Calculated properties

A Nb–Al defect pair (Nb_Sn–Al_Sn) in rutile tin(IV) oxide (charge +1, spin 1/2, about Cs symmetry, nucleus: Nb with 6 O at 1.89 to 2.08 Å, part of the defect, 4.69 Å from the atom with the most spin) was studied in HSE06, where its integrated spin magnetization in the atom's Voronoi volume equals 0.000 electrons. Within r²SCAN on HSE06 geometries, a W–Al defect pair (W_Hf–Al_Zr) in ordered Hf0.5Zr0.5O2 (#7) (polar orthorhombic phase, Hf and Zr in alternate (001) planes, charge -2, spin 3/2, about C1 symmetry, nucleus: O with 1 Hf at 2.03 Å and 2 Zr at 2.03 to 2.14 Å, 2.89 Å from the atom with the most spin) is found to have an integrated spin magnetization in the atom's Voronoi volume of 0.030 electrons. Within DD-PBE0 on HSE06 geometries, an Os-on-In substitution in c-diindium trioxide (charge +3, spin 1, on the In site with 6 O at a mean 2.19 Å, about C2 symmetry, nucleus: In with 6 O at 2.08 to 2.43 Å, 3.43 Å from the atom with the most spin, mean of 2 alike) is found to have an integrated spin magnetization in the atom's Voronoi volume of 0.004 electrons. Within r²SCAN on HSE06 geometries, a vacancy–Se defect pair (Va_Ga–Se_As) in zinc-blende gallium monoarsenide (#216) (charge -1, spin 1/2, about Cs symmetry, nucleus: As with 4 Ga at 2.45 to 2.47 Å, 4.16 Å from the atom with the most spin, mean of 2 alike) (remark: probably depends on the cell's size) is found to have an integrated spin magnetization in the atom's Voronoi volume of 0.023 electrons. A Pd-on-Si substitution in beta-trisilicon tetranitride (charge -2, spin 1, about Cs symmetry, nucleus: Pd with 4 N at 2.03 to 2.06 Å, part of the defect and with the most spin) was studied in HSE06, where its integrated spin magnetization in the atom's Voronoi volume equals 1.260 electrons, its net s-electron spin within the atom's projector augmented-wave sphere equals 0.003 electrons, its l = 1 component of the spin population in the atom's PAW sphere equals 0.032 electrons, its d contribution to the site's PAW-sphere spin magnetisation equals 1.116 electrons and its f-projected spin magnetization within the atom's PAW sphere equals 0.001 electrons. Within PBEsol on HSE06 geometries, Ga on P's site in zinc-blende GaP (F-43m) (charge -1, spin 1/2, about Cs symmetry, nucleus: Ga with 4 P at 2.36 Å, 6.01 Å from the atom with the most spin, mean of 2 alike) is found to have an integrated spin magnetization in the atom's Voronoi volume of 0.018 electrons. Within DD-PBE0 on HSE06 geometries, a Pt interstitial in α-aluminum(III) oxide (#167) (charge +1, spin 1/2, about C1 symmetry, nucleus: Pt with 5 O at 2.02 to 2.31 Å and 1 Al at 2.19 Å, part of the defect and with the most spin) is found to have an integrated spin magnetization in the atom's Voronoi volume of 0.683 electrons. A N–N defect pair (N_O–N_O) in A-type lanthanum sesquioxide (charge +1, spin 1/2, on the O site with 6 La at a mean 2.73 Å and the O site with 4 La at a mean 2.39 Å, about Cs symmetry, nucleus: La with 6 O at 2.33 to 2.73 Å and 1 N at 2.91 Å, 2.91 Å from the atom with the most spin, mean of 2 alike) was studied in HSE06 (remark: this charge is never the stable one), where its integrated spin magnetization in the atom's Voronoi volume equals 0.005 electrons, its d contribution to the site's PAW-sphere spin magnetisation equals 0.001 electrons and its f-projected spin magnetization within the atom's PAW sphere equals 0.002 electrons. Within HSE06, a Rh interstitial in 4H-carborundum (4H polytype, charge +1, spin 1, about C3v symmetry, nucleus: Si with 4 C at 1.79 to 2.04 Å and 1 Rh at 2.17 Å, 2.17 Å from the atom with the most spin, mean of 3 alike) (remark: the ground state is unsure) is found to have an integrated spin magnetization in the atom's Voronoi volume of 0.037 electrons, a l = 1 component of the spin population in the atom's PAW sphere of 0.025 electrons and a d contribution to the site's PAW-sphere spin magnetisation of -0.002 electrons. A vacancy–Ga defect pair (Va_O–Ga_Ti) in rutile (titanium(IV) oxide) (charge 0, spin 1/2, about C1 symmetry, nucleus: O with 3 Ti at 1.86 to 2.02 Å, 2.02 Å from the atom with the most spin) was studied in r²SCAN on HSE06 geometries (remark: the defect's images may have set the spin's place), where its integrated spin magnetization in the atom's Voronoi volume equals 0.010 electrons. Within DD-PBE0 on HSE06 geometries, Y on Zr's site next to interstitial H in monoclinic ZrO2 (P21/c) (charge -1, spin 1/2, about C1 symmetry, nucleus: Zr with 7 O at 2.08 to 2.26 Å, 3.24 Å from the atom with the most spin) (remark: this charge is never the stable one) is found to have an integrated spin magnetization in the atom's Voronoi volume of 0.158 electrons. Within HSE06, a Mn–Al defect pair (Mn_Ga–Al_Ga) in hexagonal gallium mononitride (charge +1, spin 3/2, about C1 symmetry, nucleus: Al with 4 N at 1.88 to 1.90 Å, part of the defect, 3.21 Å from the atom with the most spin) is found to have an integrated spin magnetization in the atom's Voronoi volume of 0.013 electrons, a net s-electron spin within the atom's projector augmented-wave sphere of 0.002 electrons, a l = 1 component of the spin population in the atom's PAW sphere of 0.004 electrons and a d contribution to the site's PAW-sphere spin magnetisation of 0.002 electrons. A Hf-on-Al substitution in wurtzite aluminium nitride (#186) (charge -1, spin 1, about Cs symmetry, nucleus: Al with 4 N at 1.81 to 1.90 Å, 3.24 Å from the atom with the most spin, mean of 2 alike) was studied in PBEsol on HSE06 geometries (remark: the ground state is unsure), where its integrated spin magnetization in the atom's Voronoi volume equals 0.020 electrons. Within DD-PBE0 on HSE06 geometries, a Cu-on-Y substitution in C-type yttrium sesquioxide (charge -1, spin 1/2, on the Y site with 6 O at a mean 2.28 Å, about C1 symmetry, nucleus: Cu with 4 O at 1.96 to 2.13 Å, part of the defect and with the most spin) is found to have an integrated spin magnetization in the atom's Voronoi volume of 0.751 electrons. A vacancy–S defect pair (Va_O–S_O) in quartz (silicon(IV) oxide) (#154) (charge -1, spin 1/2, about C1 symmetry, nucleus: Si with 3 O at 1.66 to 1.68 Å and 1 Si at 2.37 Å, 2.37 Å from the atom with the most spin) was studied in HSE06 (remark: a lower, rearranged state exists), where its integrated spin magnetization in the atom's Voronoi volume equals 0.320 electrons, its net s-electron spin within the atom's projector augmented-wave sphere equals 0.053 electrons, its l = 1 component of the spin population in the atom's PAW sphere equals 0.064 electrons and its d contribution to the site's PAW-sphere spin magnetisation equals 0.018 electrons. Interstitial Cr in zinc-blende SiGe (F-43m) (an ordered alloy, charge +1, spin 5/2, about Td symmetry, nucleus: Cr with 4 Si at 2.51 Å and 6 Ge at 2.81 to 2.82 Å, part of the defect and with the most spin) was studied in r²SCAN on HSE06 geometries, where its integrated spin magnetization in the atom's Voronoi volume equals 3.914 electrons. Within PBEsol on HSE06 geometries, a Ti–Si defect pair (Ti_Hf–Si_Hf) in monoclinic hafnium(IV) oxide (charge -1, spin 1/2, about C1 symmetry, nucleus: Hf with 7 O at 2.05 to 2.25 Å, 3.33 Å from the atom with the most spin) is found to have an integrated spin magnetization in the atom's Voronoi volume of 0.008 electrons. A vanadium interstitial adjacent to substitutional Au in c-elemental silicon (charge -1, spin 3/2, about C3v symmetry, nucleus: Si with 4 Si at 2.32 to 2.36 Å, 4.81 Å from the atom with the most spin, mean of 3 alike) was studied in HSE06 (remark: sensitive to the k-mesh), where its integrated spin magnetization in the atom's Voronoi volume equals 0.019 electrons, its net s-electron spin within the atom's projector augmented-wave sphere equals 0.005 electrons, its l = 1 component of the spin population in the atom's PAW sphere equals 0.001 electrons and its d contribution to the site's PAW-sphere spin magnetisation equals 0.002 electrons. Within HSE06, substitutional Hg in germanium-I (at the measured lattice, charge 0, spin 1, about C3v symmetry, nucleus: Ge with 3 Ge at 2.43 Å and 1 Hg at 2.50 Å, 2.5 Å from the atom with the most spin) (remark: the ground state is unsure; probably depends on the cell's size; sensitive to the k-mesh) is found to have an integrated spin magnetization in the atom's Voronoi volume of 0.006 electrons, a net s-electron spin within the atom's projector augmented-wave sphere of -0.003 electrons, a l = 1 component of the spin population in the atom's PAW sphere of -0.001 electrons and a d contribution to the site's PAW-sphere spin magnetisation of 0.004 electrons. Within DD-PBE0 on HSE06 geometries, substitutional Y in cubic diamond (carbon) (charge 0, spin 1/2, about Cs symmetry, nucleus: Y with 12 C at 1.94 to 2.65 Å, part of the defect, 1.94 Å from the atom with the most spin) is found to have an integrated spin magnetization in the atom's Voronoi volume of 0.119 electrons. Within HSE06, a P–B defect pair (P_Si–B_Si) in sinoite (disilicon dinitride oxide) (charge +1, spin 1/2, about C1 symmetry, nucleus: P with 1 O at 1.56 Å and 3 N at 1.63 to 1.66 Å, part of the defect, 4.17 Å from the atom with the most spin) (remark: not fully relaxed) is found to have an integrated spin magnetization in the atom's Voronoi volume of 0.001 electrons and a l = 1 component of the spin population in the atom's PAW sphere of 0.001 electrons. A Sc–Li defect pair (Sc_Mg–Li_Mg) in B1 magnesium monoxide (charge +1, spin 1/2, about Cs symmetry, nucleus: Sc with 6 O at 2.06 to 2.13 Å, part of the defect, 3.6 Å from the atom with the most spin) was studied in PBEsol on HSE06 geometries (remark: HSE06, which gave the structure, may spread the hole too far), where its integrated spin magnetization in the atom's Voronoi volume equals -0.001 electrons. Within HSE06, Ag on Zn's site next to Na on Zn's site in wurtzite ZnO (P63mc) (charge 0, spin 1, about Cs symmetry, nucleus: Ag with 4 O at 2.06 to 2.13 Å, part of the defect and with the most spin) is found to have an integrated spin magnetization in the atom's Voronoi volume of 0.601 electrons, a net s-electron spin within the atom's projector augmented-wave sphere of -0.013 electrons, a l = 1 component of the spin population in the atom's PAW sphere of 0.013 electrons, a d contribution to the site's PAW-sphere spin magnetisation of 0.572 electrons and a f-projected spin magnetization within the atom's PAW sphere of 0.002 electrons. Within HSE06, a Si–Mg defect pair (Si_B–Mg_B) in zinc-blende boron nitride (charge +1, spin 1/2, about Cs symmetry, nucleus: Si with 4 N at 1.65 to 1.69 Å, part of the defect, 4.29 Å from the atom with the most spin) is found to have an integrated spin magnetization in the atom's Voronoi volume of 0.001 electrons, a l = 1 component of the spin population in the atom's PAW sphere of 0.001 electrons and a d contribution to the site's PAW-sphere spin magnetisation of 0.001 electrons.